First-principles data

We ran r²SCAN, initial state alone on Ba5V3O12F (P63/m) (element: O) and found that its mean initial-state O 1s core-level binding energy is 526.13 eV and its range of initial-state O 1s binding energies across sites is 0.08 eV.